According to DFT-r2SCAN, hexagonal Na2BaO3 (space group P63mc, no. 186) has a density of 4.10 g/cm³, an energy above competing phases of 63 meV/atom and a cohesive energy of 3.78 eV/atom.
According to DFT-r2SCAN, NaTmHg4Tl2 (space group Amm2) has a density of 11.96 g/cm³, an energy above competing phases of 28 meV/atom and a states at Fermi level of 0.44 per eV per atom.
As measured, BiF3 (phase not stated) has a density of 8.25 g/cm³ (293 K). According to vdW-DF-cx, orthorhombic BiF3 (space group Imm2, no. 44) has a density of 7.64 g/cm³.
At the DFT-r2SCAN level, KNbSiO5 (space group Cm) shows a density of 3.50 g/cm³, an energy above competing phases of 44 meV/atom and a cohesive energy of 6.12 eV/atom.
At the r2SCAN+rVV10 level, trigonal IrNaS2 (space group P-3m1, no. 164) shows a density of 6.55 g/cm³, an energy above competing phases of -56 meV/atom and a cohesive energy of 4.58 eV/atom.
At the r2SCAN+rVV10 level, Rb2C6H (space group P-3m1) shows a density of 2.85 g/cm³, an energy above competing phases of 3 meV/atom, a cohesive energy of 5.69 eV/atom and a states at Fermi level of 0.21 per eV per atom.
At the vdW-DF3-opt2 level, trigonal Tl5O2 (space group P-3m1, no. 164) shows a density of 10.48 g/cm³, an energy above competing phases of 25 meV/atom and a states at Fermi level of 0.23 per eV per atom.
According to DFT-r2SCAN, tetragonal PdLiH2 (space group I41/amd, no. 141) has a density of 5.85 g/cm³, an energy above competing phases of -45 meV/atom, a cohesive energy of 2.98 eV/atom and a states at Fermi level of 0.08 per eV per atom.
When CsH (Fm-3m) is measured, the cohesive energy is 82.7 kcal/mol (298 K). When CsH (rock salt, Fm-3m) is measured, the density is 3.41 g/cm³ (X-ray density). At the r2SCAN+rVV10 level, CsH (space group Pm-3m) shows a density of 4.17 g/cm³, an energy above competing phases of -80 meV/atom and a cohesive energy of 1.86 eV/atom.
At the DFT-r2SCAN level, monoclinic Al2Th2C3 (space group C2/m, no. 12) shows a density of 8.30 g/cm³, a cohesive energy of 6.44 eV/atom and a states at Fermi level of 0.159 per eV per atom.
As measured, MoO3 (molybdite, orthorhombic, Pnma) has a density of 4.692 g/cm³ (294 K). At the r2SCAN+D4 level, orthorhombic MoO3 (space group C2221, no. 20) shows a density of 3.62 g/cm³ and an energy above competing phases of 104 meV/atom.
At the DFT-r2SCAN level, orthorhombic AlNaSeS (space group Pna21, no. 33) shows a density of 2.70 g/cm³, an energy above competing phases of 5 meV/atom and a cohesive energy of 3.86 eV/atom.
At the DFT-r2SCAN level, tetragonal Cu2ScSi2 (space group I4/mmm, no. 139) shows a density of 5.23 g/cm³ and a states at Fermi level of 0.20 per eV per atom.
According to DFT-r2SCAN, cubic Ni3H4 (space group Pm-3m, no. 221) has a density of 6.67 g/cm³, an energy above competing phases of -9 meV/atom, a cohesive energy of 3.35 eV/atom and a states at Fermi level of 0.16 per eV per atom.
At the DFT-r2SCAN level, tetragonal Ir2LaSi2N (space group I4/mmm, no. 139) shows a density of 10.27 g/cm³, an energy above competing phases of -66 meV/atom and a states at Fermi level of 0.29 per eV per atom.
According to r2SCAN+rVV10, Y5Ir3 (space group P63/mcm) has a density of 9.19 g/cm³, an energy above competing phases of 46 meV/atom, a cohesive energy of 6.32 eV/atom and a states at Fermi level of 0.61 per eV per atom.
According to DFT-r2SCAN, V3IrB4 (space group P-6m2) has a density of 8.62 g/cm³, an energy above competing phases of 98 meV/atom, a cohesive energy of 6.44 eV/atom and a states at Fermi level of 0.43 per eV per atom.
According to DFT-r2SCAN, MgMnB4 (space group Pbam) has a density of 3.90 g/cm³, an energy above competing phases of -5 meV/atom, a cohesive energy of 5.25 eV/atom and a states at Fermi level of 0.11 per eV per atom.
According to r2SCAN+rVV10, Sn(SCN)2 (space group P-1) has a density of 2.86 g/cm³, an energy above competing phases of 360 meV/atom and a cohesive energy of 4.82 eV/atom.
Measurements on AlCl3 (C2/m) find a cohesive energy of 1395.6 kJ/mol (298 K, enthalpy of atomisation at 298.15 K). Measurements on AlCl3 (D015, C2/m) find a density of 2.44 g/cm³. At the r2SCAN+rVV10 level, hexagonal AlCl3 (space group P63/mmc, no. 194) shows a density of 2.06 g/cm³, an energy above competing phases of 256 meV/atom and a cohesive energy of 3.52 eV/atom.
At the DFT-r2SCAN level, hexagonal AlZn2 (space group P63/mmc, no. 194) shows a density of 5.86 g/cm³, an energy above competing phases of 23 meV/atom, a cohesive energy of 2.16 eV/atom and a states at Fermi level of 0.25 per eV per atom.
At the DFT-r2SCAN level, monoclinic NbMoO6H (space group P21, no. 4) shows a density of 4.70 g/cm³, an energy above competing phases of 55 meV/atom and a cohesive energy of 5.66 eV/atom.
According to r2SCAN+rVV10, monoclinic NbO4Cl (space group Cc, no. 9) has a density of 3.74 g/cm³, an energy above competing phases of 224 meV/atom and a cohesive energy of 4.78 eV/atom.
According to DFT-r2SCAN, orthorhombic Bi2SiO5 (space group Cmc21, no. 36) has a density of 7.82 g/cm³, an energy above competing phases of 11 meV/atom and a cohesive energy of 4.91 eV/atom.